Relaxed structures from a DFT study of these cases:
- B on C's site with added H near the interface of SiO2 on the polar faces of 4H-SiC
- B on C's site near the interface of SiO2 on the polar faces of 4H-SiC

They can include metastable forms and reference structures, such as a clean host or a free molecule. Learned potentials proposed many of the starting structures, and made any amorphous part.

A periodic cell (BC90H9O63Si120, charge +1, net moment 1 μB), relaxed in r2SCAN:
283
Lattice="11.0972 0 0 -0.4268 11.089 0 -0.8096 0.6209 25.9901" pbc="T T T"
C 4.064 4.633 0.494
C 4.931 1.633 0.637
C 3.174 7.624 0.616
C 7.961 1.038 0.722
C 1.887 2.38 0.747
C 0.974 5.299 0.715
C 6.161 6.861 0.689
C 8.28 9.023 0.694
C 2.319 10.557 0.745
C 10.852 0.107 0.753
C 10.014 3.049 0.772
C 7.035 3.887 0.765
C 9.185 6.063 0.804
C 0.185 8.286 0.791
C 5.305 9.814 0.772
Si 3.626 2.897 1.221
Si 2.756 5.851 1.155
Si 6.597 2.173 1.333
Si 5.741 5.128 1.281
Si 7.856 7.318 1.341
Si 4.88 8.083 1.32
Si 1.898 8.816 1.329
Si 7.035 10.319 1.256
Si 4.034 11.04 1.348
Si 1.461 0.659 1.365
Si 0.607 3.576 1.368
Si 8.739 4.314 1.377
Si -0.223 6.582 1.422
Si 9.986 9.496 1.366
Si 9.634 1.362 1.48
C 2.753 5.842 3.113
C 1.471 0.667 3.248
C 6.597 2.15 3.222
C 3.622 2.898 3.151
C 0.621 3.608 3.249
C 5.732 5.11 3.183
C 7.879 7.317 3.225
C 4.881 8.07 3.206
C 1.907 8.803 3.22
C 10.003 9.519 3.248
C 7.037 10.31 3.179
C 4.037 11.034 3.229
C 9.604 1.386 3.317
C 8.738 4.355 3.252
C -0.219 6.57 3.277
Si 6.174 0.428 3.845
Si 3.187 1.178 3.841
Si 5.312 3.386 3.827
Si 2.342 4.125 3.805
Si 7.441 5.593 3.841
Si 4.451 6.339 3.808
Si 1.5 7.07 3.836
Si 6.595 8.569 3.822
Si 3.609 9.305 3.849
Si 0.212 1.894 3.904
Si 8.301 2.631 3.875
Si 10.447 4.842 3.877
Si 9.585 7.803 3.875
Si 0.622 10.025 3.865
Si 8.729 10.749 3.883
C 6.174 0.417 5.742
C 3.188 1.173 5.747
C 5.317 3.381 5.732
C 2.345 4.125 5.722
C 7.446 5.596 5.737
C 4.457 6.341 5.717
C 1.496 7.072 5.736
C 6.594 8.565 5.726
C 3.611 9.303 5.747
C 0.204 1.898 5.783
C 8.302 2.632 5.759
C 10.446 4.849 5.76
C 9.588 7.807 5.762
C 0.626 10.03 5.764
C 8.729 10.755 5.767
Si 5.733 5.111 6.348
Si 1.485 0.67 6.386
Si 9.583 1.396 6.373
Si 6.591 2.139 6.361
Si 3.616 2.894 6.369
Si 0.643 3.629 6.368
Si 8.731 4.361 6.36
Si 2.765 5.843 6.367
Si -0.213 6.578 6.359
Si 7.868 7.328 6.351
Si 4.888 8.065 6.353
Si 1.911 8.796 6.372
Si 10.014 9.533 6.385
Si 7.02 10.278 6.378
Si 4.041 11.026 6.373
C 6.589 2.132 8.248
C 8.735 4.361 8.245
C 5.731 5.115 8.238
C -0.21 6.584 8.242
C 7.866 7.336 8.235
C 1.483 0.675 8.282
C 9.582 1.395 8.253
C 3.617 2.891 8.273
C 0.648 3.631 8.253
C 2.762 5.843 8.273
C 4.89 8.062 8.253
C 1.91 8.796 8.268
C 10.016 9.54 8.277
C 7.022 10.283 8.275
C 4.04 11.023 8.276
Si 10.043 3.111 8.842
Si 6.997 3.862 8.829
Si 9.165 6.118 8.82
Si 7.878 0.921 8.902
Si 4.89 1.66 8.918
Si 1.916 2.405 8.912
Si 4.039 4.612 8.906
Si 1.056 5.349 8.901
Si 6.168 6.834 8.88
Si 3.193 7.567 8.902
Si 0.201 8.303 8.889
Si 8.302 9.051 8.895
Si 5.318 9.78 8.899
Si 2.333 10.523 8.893
Si -0.657 11.271 8.899
C 10.053 3.101 10.711
C 6.99 3.857 10.687
C 9.162 6.127 10.675
C 7.881 0.927 10.821
C 4.889 1.665 10.843
C 1.915 2.417 10.828
C 4.043 4.617 10.822
C 1.052 5.346 10.82
C 6.17 6.835 10.79
C 3.195 7.569 10.82
C 0.192 8.298 10.789
C 8.302 9.053 10.801
C 5.324 9.774 10.801
C 2.32 10.521 10.783
C -0.659 11.282 10.803
Si 8.735 4.363 11.102
Si 1.489 0.686 11.403
Si 9.588 1.432 11.442
Si 6.61 2.172 11.438
Si 5.775 5.098 11.39
Si 2.765 5.844 11.448
Si -0.259 6.564 11.394
Si 7.885 7.308 11.391
Si 1.895 8.797 11.401
Si 10.019 9.551 11.393
Si 7.02 10.287 11.433
Si 4.036 11.002 11.435
Si 3.611 2.908 11.489
Si 0.606 3.624 11.451
Si 4.901 8.062 11.456
C 8.746 4.355 12.829
C 1.49 0.692 13.278
C 5.826 5.089 13.28
C -0.294 6.533 13.305
C 7.903 7.285 13.297
C 1.852 8.762 13.291
C 10.025 9.569 13.28
C 7.021 10.28 13.334
C 9.581 1.458 13.428
C 6.647 2.21 13.383
C 0.565 3.626 13.42
C 2.776 5.861 13.361
C 4.92 8.018 13.447
B 4.003 10.964 13.421
C 3.59 2.97 13.463
Si 7.643 5.451 13.811
Si 8.368 2.906 13.89
Si 10.195 4.801 13.862
Si 4.546 6.269 13.943
Si 1.401 7.046 13.898
Si 9.598 7.821 13.864
Si 0.634 10.061 13.857
Si 8.736 10.79 13.945
Si 6.231 0.502 14.009
Si 3.164 1.25 14.035
Si 0.211 1.882 13.999
Si 5.362 3.432 13.97
Si 2.241 4.21 14.046
Si 6.662 8.532 13.986
Si 3.542 9.173 13.97
C 8.726 4.42 15.161
H 1.266 7.11 15.353
O 9.549 7.962 15.497
O 0.847 10.203 15.541
O 6.147 0.465 15.624
O 5.526 3.617 15.605
O 4.737 6.133 15.583
O 6.991 8.578 15.62
O 8.757 10.525 15.577
O 2.91 1.2 15.67
O 0.358 1.6 15.665
O 1.975 4.469 15.669
H 2.117 9.409 15.743
O 3.029 8.927 15.768
H 8.707 4.456 16.247
Si 8.491 9.016 16.155
Si 1.527 0.603 16.272
Si 5.168 4.884 16.548
H 10.347 1.735 17.093
Si 2.374 5.037 17.137
Si 6.244 0.777 17.192
O 2.409 6.665 17.216
Si 3.022 8.139 17.306
O 7.46 1.817 17.365
O 3.864 4.495 17.425
O 6.247 5.27 17.68
O 4.552 8.194 17.738
O 8.754 8.97 17.723
O 4.889 1.472 17.761
O 6.077 10.422 17.902
O 1.231 11.459 17.853
O 10.024 1.539 17.983
O 2.042 9.041 18.201
O 1.465 4.468 18.338
Si 8.622 2.176 18.431
O 8.744 3.797 18.54
Si 5.574 9.075 18.648
O 8.954 6.504 18.733
Si 8.382 8.005 18.966
O 6.764 8.066 19.044
Si 1.445 10.324 19.024
Si 4.555 2.203 19.179
O 2.985 2.554 19.331
Si 5.88 5.03 19.286
O 5.474 3.479 19.459
Si 8.714 5.094 19.514
Si 1.862 3.648 19.699
H 4.828 5.931 19.749
O 0.014 10.052 19.685
O 8.166 1.469 19.81
O 4.775 9.511 19.963
O 7.231 5.235 20.152
O 2.478 10.677 20.23
O 4.986 1.123 20.293
O 0.51 2.956 20.256
O 9.001 8.628 20.306
O 9.819 4.884 20.664
Si 4.047 10.744 20.7
O 2.416 4.645 20.878
Si 10.055 9.714 20.868
Si 8.653 1.191 21.322
Si -0.526 3.611 21.339
O 9.241 11.014 21.368
O 1.052 6.708 21.748
O 9.487 2.511 21.768
O -0.241 9.03 22.09
O 7.329 0.946 22.229
Si 1.651 5.26 22.183
O 4.538 10.632 22.233
O 0.412 4.234 22.524
Si 0.193 7.638 22.764
Si 5.616 11.515 23.088
O 9.964 6.794 23.195
O 2.545 5.529 23.5
O 5.195 1.557 23.828
O 1.145 7.917 24.047
O 8.835 4.458 24.087
O 4.104 3.7 24.21
O 9.77 2.029 24.314
O 5.09 5.987 24.303
O 3.941 8.18 24.258
O 6.682 8.246 24.265
O 2.392 10.117 24.321
O 8.709 10.373 24.323
O 6.161 10.653 24.323
O -0.002 11.227 24.321
O 2.606 1.589 24.359
Si 9.59 5.875 24.465
Si 3.687 5.179 24.601
Si 4.06 2.207 24.746
Si 5.327 7.512 24.811
Si 2.448 8.562 24.759
Si 7.322 9.665 24.834
Si 1.497 11.316 24.893
Si 9.635 11.621 24.88
Si 8.799 3.12 25.035
O 7.443 2.141 25.312
O -0.091 5.665 25.275
O 8.548 6.762 25.345
H 0.996 3.012 25.642
H 6.258 4.497 25.66
H -0.645 8.861 25.685
H 4.46 10.445 25.67

A periodic cell (BC90H9O63Si120, charge +2), relaxed in r2SCAN:
283
Lattice="11.0972 0 0 -0.4268 11.089 0 -0.8096 0.6209 25.9901" pbc="T T T"
C 4.069 4.65 0.495
C 4.938 1.65 0.643
C 3.181 7.638 0.619
C 7.969 1.053 0.728
C 0.981 5.314 0.718
C 6.168 6.876 0.691
C 8.286 9.039 0.695
C 2.326 10.572 0.749
C 10.859 0.124 0.756
C 1.894 2.396 0.751
C 10.021 3.064 0.778
C 7.042 3.903 0.769
C 9.193 6.079 0.806
C 0.192 8.301 0.795
C 5.312 9.829 0.776
Si 3.633 2.915 1.219
Si 2.763 5.867 1.154
Si 6.604 2.188 1.333
Si 5.747 5.143 1.277
Si 7.863 7.333 1.338
Si 4.887 8.097 1.318
Si 1.905 8.83 1.326
Si 7.043 10.333 1.255
Si 4.042 11.056 1.346
Si 1.467 0.674 1.362
Si 0.613 3.592 1.368
Si 8.747 4.33 1.377
Si -0.216 6.598 1.421
Si 9.991 9.511 1.363
Si 9.642 1.377 1.481
C 2.76 5.856 3.121
C 6.605 2.166 3.229
C 3.628 2.914 3.157
C 5.739 5.125 3.188
C 7.886 7.33 3.229
C 4.889 8.084 3.211
C 1.915 8.817 3.223
C 7.044 10.324 3.187
C 4.045 11.049 3.232
C 1.477 0.683 3.25
C 9.611 1.402 3.323
C 0.627 3.623 3.256
C 8.745 4.37 3.259
C -0.212 6.584 3.283
C 10.009 9.533 3.252
Si 6.182 0.444 3.843
Si 3.194 1.192 3.834
Si 5.32 3.401 3.825
Si 2.347 4.139 3.805
Si 7.448 5.607 3.842
Si 4.459 6.352 3.808
Si 1.505 7.084 3.835
Si 6.604 8.582 3.821
Si 3.617 9.32 3.845
Si 0.219 1.91 3.903
Si 8.309 2.647 3.876
Si 10.454 4.857 3.879
Si 9.592 7.816 3.873
Si 0.63 10.039 3.858
Si 8.738 10.766 3.882
C 6.183 0.436 5.75
C 3.195 1.187 5.746
C 5.324 3.396 5.738
C 2.347 4.139 5.731
C 7.454 5.608 5.749
C 4.466 6.352 5.727
C 1.499 7.085 5.744
C 6.605 8.576 5.735
C 3.619 9.317 5.749
C 0.21 1.913 5.788
C 8.31 2.648 5.77
C 10.451 4.863 5.772
C 9.595 7.82 5.768
C 0.634 10.043 5.761
C 8.739 10.774 5.775
Si 4.895 8.079 6.346
Si 1.492 0.683 6.374
Si 9.593 1.415 6.377
Si 6.6 2.159 6.363
Si 3.621 2.907 6.357
Si 0.644 3.641 6.373
Si 8.739 4.375 6.365
Si 5.743 5.12 6.352
Si 2.771 5.858 6.362
Si -0.211 6.591 6.364
Si 7.881 7.337 6.354
Si 1.918 8.811 6.364
Si 10.025 9.546 6.375
Si 7.03 10.293 6.37
Si 4.048 11.042 6.364
C 1.49 0.686 8.271
C 9.592 1.418 8.273
C 6.601 2.157 8.27
C 3.621 2.904 8.267
C 0.644 3.64 8.277
C 8.744 4.373 8.267
C 5.745 5.12 8.264
C 2.767 5.86 8.273
C -0.212 6.593 8.265
C 7.883 7.339 8.257
C 4.896 8.079 8.252
C 1.917 8.809 8.266
C 10.029 9.55 8.271
C 7.032 10.297 8.271
C 4.048 11.04 8.277
Si 7.886 0.931 8.896
Si 4.896 1.683 8.896
Si 1.924 2.41 8.899
Si 10.035 3.136 8.875
Si 7.029 3.881 8.861
Si 4.034 4.624 8.888
Si 1.065 5.363 8.899
Si 9.172 6.108 8.853
Si 6.169 6.854 8.866
Si 3.198 7.585 8.897
Si 0.212 8.316 8.887
Si 8.317 9.068 8.872
Si 5.329 9.796 8.884
Si 2.333 10.536 8.879
Si -0.646 11.279 8.884
C 7.891 0.935 10.814
C 4.901 1.707 10.841
C 1.929 2.413 10.812
C 10.042 3.126 10.796
C 7.034 3.88 10.769
C 4.024 4.624 10.806
C 1.062 5.356 10.819
C 9.166 6.102 10.759
C 6.166 6.859 10.777
C 3.201 7.587 10.818
C 0.211 8.307 10.794
C 8.321 9.077 10.777
C 5.332 9.802 10.797
C 2.333 10.541 10.77
C -0.644 11.279 10.781
Si 8.759 4.36 11.28
Si 5.735 5.117 11.321
Si 7.885 7.357 11.322
Si 4.05 11.056 11.323
Si 1.488 0.687 11.401
Si 9.607 1.401 11.423
Si 6.623 2.166 11.442
Si 0.65 3.624 11.428
Si 2.765 5.871 11.448
Si -0.227 6.581 11.397
Si 1.913 8.814 11.425
Si 10.04 9.554 11.389
Si 7.035 10.296 11.423
Si 3.605 2.923 11.497
Si 4.894 8.091 11.465
H 3.609 10.19 12.681
C 8.672 4.423 13.2
C 5.722 5.103 13.225
C 1.455 0.694 13.259
C -0.267 6.548 13.322
C 7.885 7.371 13.252
C 1.883 8.793 13.32
C 10.051 9.544 13.265
C 7.069 10.285 13.31
C 9.612 1.403 13.373
C 6.631 2.17 13.385
C 0.626 3.601 13.354
C 2.764 5.883 13.359
C 4.91 8.059 13.428
C 3.595 2.963 13.473
Si 7.395 5.673 13.461
B 4.006 10.982 13.478
Si 10.438 4.813 13.839
Si 8.354 2.647 13.868
Si 4.498 6.329 13.938
Si 1.434 7.098 13.931
Si 9.611 7.83 13.863
Si 0.644 10.06 13.904
Si 8.766 10.736 13.922
Si 6.231 0.4 13.977
Si 3.107 1.208 14.003
Si 0.225 1.864 13.993
Si 5.36 3.409 13.974
Si 2.276 4.215 14.048
Si 6.628 8.589 13.977
Si 3.533 9.148 14.185
C 9.059 4.076 14.858
H 1.267 7.139 15.379
O 4.767 6.148 15.546
O 9.498 7.92 15.484
O 0.701 10.241 15.542
O 6.144 0.452 15.589
O 2.888 1.169 15.638
O 0.37 1.657 15.646
O 5.64 3.679 15.571
O 1.926 4.496 15.642
H 8.462 4.643 15.581
O 6.979 8.582 15.594
O 8.759 10.508 15.552
O 3.279 8.814 15.754
Si 8.476 9.015 16.156
Si 1.504 0.581 16.263
Si 5.179 4.913 16.535
H 10.41 1.812 17.136
Si 2.368 5.063 17.121
Si 6.243 0.73 17.171
O 2.414 6.677 17.18
Si 3.04 8.173 17.243
O 7.477 1.758 17.326
O 3.857 4.472 17.335
O 4.9 1.453 17.727
O 6.247 5.318 17.658
O 8.752 8.968 17.712
O 1.219 11.496 17.848
O 4.515 8.125 17.877
O 6.052 10.365 17.86
O 10.032 1.536 17.981
O 2.042 9.07 18.133
O 1.482 4.471 18.323
Si 8.619 2.17 18.4
O 8.728 3.801 18.436
O 8.971 6.494 18.68
Si 5.571 9.041 18.683
Si 8.402 7.99 18.961
Si 1.466 10.33 18.987
Si 4.582 2.199 19.144
O 6.789 8.049 19.052
O 3.022 2.575 19.305
Si 5.904 5.035 19.272
O 5.514 3.477 19.374
Si 8.737 5.075 19.45
Si 1.889 3.651 19.687
O 0.047 10.055 19.681
O 8.159 1.504 19.796
H 4.844 5.912 19.757
O 4.867 9.542 20.027
O 7.267 5.22 20.118
O 0.551 2.934 20.245
O 2.521 10.681 20.18
O 5.019 1.142 20.27
O 9.053 8.598 20.287
O 9.848 4.841 20.586
Si 4.071 10.768 20.696
Si 10.078 9.714 20.849
O 2.426 4.659 20.863
Si 8.658 1.193 21.302
Si -0.5 3.593 21.309
O 9.226 11.002 21.323
O 1.057 6.724 21.74
O 9.516 2.496 21.756
O -0.234 9.049 22.095
O 7.338 0.957 22.221
Si 1.655 5.273 22.165
O 4.511 10.693 22.248
O 0.414 4.245 22.497
Si 0.202 7.653 22.758
Si 5.623 11.542 23.087
O 9.974 6.805 23.193
O 2.546 5.541 23.49
O 5.23 1.592 23.85
O 1.151 7.925 24.047
O 8.838 4.475 24.095
O 4.101 3.717 24.215
O 9.781 2.049 24.317
O 5.095 6 24.307
O 3.948 8.193 24.262
O 6.692 8.257 24.271
O 2.398 10.128 24.327
O 8.716 10.391 24.326
O 6.166 10.664 24.317
O 0.007 11.245 24.326
O 2.624 1.599 24.362
Si 9.599 5.89 24.464
Si 3.686 5.197 24.592
Si 4.073 2.225 24.748
Si 5.335 7.526 24.808
Si 2.453 8.573 24.755
Si 7.328 9.681 24.829
Si 1.507 11.33 24.892
Si 9.642 11.639 24.878
Si 8.807 3.137 25.037
O 7.458 2.151 25.321
O -0.084 5.674 25.28
O 8.563 6.782 25.35
H 1.003 3.029 25.645
H 6.265 4.512 25.664
H -0.638 8.874 25.689
H 4.47 10.459 25.673

A periodic cell (BC90H9O63Si120, charge +2), relaxed in r2SCAN:
283
Lattice="11.0972 0 0 -0.4268 11.089 0 -0.8096 0.6209 25.9901" pbc="T T T"
C 4.066 4.641 0.494
C 4.933 1.643 0.644
C 3.18 7.631 0.614
C 7.97 1.045 0.718
C 1.892 2.389 0.748
C 0.977 5.302 0.708
C 6.168 6.868 0.688
C 8.284 9.033 0.688
C 2.326 10.565 0.744
C 10.859 0.115 0.753
C 10.02 3.055 0.774
C 7.039 3.893 0.763
C 9.195 6.067 0.794
C 0.193 8.294 0.788
C 5.31 9.823 0.77
Si 3.629 2.909 1.225
Si 2.763 5.864 1.158
Si 6.598 2.181 1.334
Si 5.743 5.137 1.28
Si 7.858 7.333 1.34
Si 4.885 8.093 1.318
Si 1.906 8.827 1.328
Si 7.038 10.328 1.256
Si 4.038 11.05 1.35
Si 1.466 0.667 1.366
Si 0.608 3.582 1.374
Si 8.742 4.32 1.377
Si -0.217 6.599 1.426
Si 9.989 9.507 1.365
Si 9.64 1.369 1.485
C 2.758 5.849 3.114
C 1.478 0.675 3.249
C 6.605 2.155 3.223
C 3.627 2.905 3.155
C 5.737 5.116 3.183
C 7.887 7.323 3.222
C 4.888 8.077 3.204
C 1.914 8.811 3.22
C 10.01 9.526 3.248
C 7.044 10.317 3.179
C 4.043 11.042 3.23
C 9.611 1.394 3.32
C 0.627 3.615 3.252
C 8.744 4.362 3.251
C -0.212 6.577 3.276
Si 6.178 0.436 3.85
Si 3.192 1.186 3.846
Si 5.316 3.394 3.831
Si 2.348 4.134 3.812
Si 7.445 5.601 3.844
Si 4.456 6.348 3.812
Si 1.507 7.081 3.841
Si 6.598 8.579 3.824
Si 0.218 1.902 3.911
Si 8.306 2.639 3.88
Si 10.452 4.851 3.882
Si 9.589 7.814 3.88
Si 3.614 9.315 3.854
Si 0.628 10.035 3.869
Si 8.734 10.759 3.888
C 6.181 0.424 5.744
C 5.323 3.387 5.734
C 2.352 4.133 5.726
C 7.452 5.603 5.738
C 4.463 6.349 5.717
C 1.503 7.08 5.738
C 6.6 8.572 5.725
C 3.618 9.31 5.749
C 3.194 1.18 5.751
C 0.211 1.905 5.787
C 8.309 2.639 5.762
C 10.453 4.857 5.762
C 9.595 7.815 5.763
C 0.633 10.037 5.766
C 8.736 10.762 5.77
Si 1.494 0.675 6.396
Si 9.592 1.402 6.381
Si 6.599 2.144 6.369
Si 3.623 2.899 6.378
Si 0.65 3.635 6.376
Si 8.739 4.368 6.366
Si 5.74 5.117 6.353
Si 2.773 5.85 6.375
Si -0.205 6.585 6.365
Si 7.876 7.334 6.356
Si 4.895 8.072 6.361
Si 1.919 8.803 6.381
Si 10.024 9.54 6.394
Si 7.028 10.284 6.386
Si 4.048 11.032 6.382
C 8.741 4.369 8.246
C 5.736 5.123 8.239
C -0.202 6.593 8.244
C 7.872 7.345 8.234
C 1.489 0.684 8.287
C 9.589 1.402 8.258
C 6.594 2.139 8.252
C 3.622 2.899 8.279
C 0.655 3.639 8.259
C 2.769 5.853 8.276
C 4.895 8.072 8.256
C 1.916 8.806 8.272
C 10.023 9.549 8.281
C 7.027 10.291 8.278
C 4.045 11.032 8.281
Si 7.004 3.868 8.835
Si 9.174 6.126 8.825
Si 7.886 0.927 8.912
Si 4.897 1.665 8.932
Si 1.923 2.41 8.924
Si 10.05 3.118 8.852
Si 4.045 4.619 8.915
Si 1.064 5.357 8.91
Si 6.175 6.842 8.887
Si 3.2 7.576 8.915
Si 0.211 8.31 8.902
Si 8.31 9.057 8.902
Si 5.324 9.788 8.913
Si 2.34 10.528 8.911
Si -0.647 11.277 8.914
C 10.059 3.109 10.717
C 6.994 3.865 10.688
C 9.168 6.136 10.675
C 7.889 0.936 10.825
C 1.919 2.424 10.837
C 4.047 4.628 10.826
C 1.058 5.357 10.822
C 6.175 6.845 10.787
C 3.2 7.582 10.825
C 0.201 8.307 10.794
C 8.31 9.059 10.8
C 5.329 9.787 10.807
C 2.325 10.532 10.794
C -0.651 11.292 10.815
C 4.894 1.674 10.851
Si 8.735 4.376 11.108
Si 1.494 0.694 11.427
Si 5.779 5.111 11.397
Si -0.255 6.577 11.406
Si 7.886 7.318 11.398
Si 1.901 8.812 11.434
Si 10.025 9.559 11.409
Si 7.026 10.295 11.445
Si 9.593 1.442 11.46
Si 6.614 2.182 11.453
Si 3.615 2.919 11.496
Si 0.61 3.639 11.46
Si 2.767 5.861 11.461
Si 4.904 8.078 11.479
Si 4.033 11.014 11.475
C 8.756 4.357 12.833
C 1.494 0.702 13.315
C 5.833 5.092 13.28
C -0.286 6.541 13.309
C 7.911 7.286 13.296
C 1.861 8.776 13.31
C 10.036 9.57 13.282
C 7.053 10.281 13.33
C 9.591 1.464 13.44
C 6.659 2.211 13.391
C 0.571 3.642 13.413
C 2.784 5.874 13.366
C 4.931 8.037 13.419
B 4.036 10.957 13.449
C 3.591 2.969 13.475
Si 7.647 5.459 13.816
Si 8.371 2.912 13.897
Si 10.199 4.816 13.868
Si 4.554 6.298 13.941
Si 1.408 7.073 13.918
Si 9.602 7.828 13.872
Si 0.637 10.053 13.904
Si 6.232 0.48 13.997
Si 3.187 1.216 13.964
Si 0.217 1.905 14.002
Si 5.37 3.435 13.974
Si 6.66 8.541 13.984
Si 8.747 10.788 13.955
Si 2.24 4.228 14.054
Si 3.533 9.176 14.094
C 8.728 4.43 15.165
H 1.253 7.125 15.367
O 9.542 7.96 15.503
O 6.202 0.453 15.622
O 5.504 3.618 15.611
O 4.764 6.15 15.571
O 6.986 8.582 15.615
O 0.705 10.242 15.558
O 8.755 10.525 15.585
O 2.913 1.167 15.741
O 0.404 1.691 15.673
O 1.97 4.472 15.669
O 3.274 8.853 15.701
Si 8.484 9.014 16.161
Si 1.4 0.556 16.311
H 8.709 4.473 16.252
H 3.654 1.315 16.43
Si 5.164 4.907 16.543
H 10.31 1.89 17.075
Si 2.364 5.099 17.125
Si 6.201 0.73 17.189
O 2.383 6.71 17.165
Si 3.034 8.197 17.171
O 3.85 4.527 17.41
O 7.323 1.834 17.475
O 4.737 1.444 17.595
O 6.249 5.281 17.67
O 8.729 8.966 17.73
O 4.499 8.126 17.835
O 9.934 1.523 17.884
O 5.962 10.401 17.939
O 1.189 11.508 17.883
O 2.057 9.103 18.099
O 1.462 4.51 18.328
Si 8.576 2.172 18.442
O 8.742 3.787 18.543
Si 5.52 9.021 18.695
O 8.926 6.495 18.751
Si 8.364 8 18.977
Si 1.443 10.302 18.996
Si 4.505 2.185 19.083
O 6.752 8.054 19.067
O 2.954 2.555 19.289
O 5.47 3.425 19.341
Si 5.863 4.996 19.262
Si 8.69 5.082 19.523
Si 1.847 3.67 19.674
O 0.016 10.016 19.666
O 8.2 1.443 19.826
H 4.796 5.859 19.756
O 5.012 1.06 20.106
O 4.786 9.457 20.053
O 0.493 2.977 20.228
O 7.2 5.179 20.153
O 2.472 10.67 20.205
O 8.994 8.624 20.314
O 9.79 4.88 20.681
Si 4.04 10.738 20.667
O 2.424 4.631 20.871
Si 10.063 9.702 20.859
Si 8.68 1.181 21.337
Si -0.529 3.615 21.334
O 9.267 11.005 21.386
O 1.062 6.704 21.737
O 9.507 2.502 21.785
O -0.226 9.027 22.086
O 7.344 0.957 22.239
Si 1.659 5.256 22.17
O 4.49 10.756 22.215
O 0.418 4.234 22.516
Si 0.209 7.636 22.751
Si 5.619 11.545 23.084
O 9.977 6.795 23.19
O 2.548 5.535 23.493
O 5.242 1.585 23.877
O 1.156 7.913 24.042
O 8.838 4.465 24.094
O 4.098 3.707 24.213
O 9.789 2.04 24.321
O 5.096 5.989 24.307
O 3.953 8.187 24.257
O 6.704 8.234 24.275
O 2.401 10.119 24.322
O 8.707 10.388 24.323
O 6.146 10.627 24.291
O 0.006 11.227 24.324
O 2.623 1.588 24.358
Si 9.599 5.879 24.454
Si 3.687 5.187 24.592
Si 2.456 8.563 24.749
Si 4.069 2.217 24.752
Si 5.336 7.514 24.805
Si 7.322 9.671 24.82
Si 1.507 11.319 24.887
Si 9.643 11.627 24.876
Si 8.811 3.125 25.035
O 7.464 2.134 25.319
O -0.087 5.68 25.281
O 8.57 6.772 25.35
H 1.002 3.022 25.642
H 6.263 4.501 25.658
H -0.636 8.866 25.683
H 4.468 10.454 25.668
